Computed values

At the r2SCAN+U+rVV10 level, Cs4KMn3Br12 (Im-3m) shows a formation energy of -1.61 eV/atom.
At the r²SCAN level, Mg3Ag3Au2 (Pmmm) shows a mean Bader charge (Mg) of 1.60 e, a mean Bader charge (Ag) of -0.62 e and a mean Bader charge (Au) of -1.46 e.
According to r²SCAN, tetragonal FeCo2 (I4/mmm) has a reflectance (450 nm) of 59 %, a reflectance (550 nm) of 64 %, a reflectance (633 nm) of 62 % and a reflectance (650 nm) of 63 %.
According to r²SCAN, TiMnFeAl (F-43m) has a bulk modulus of 112 GPa.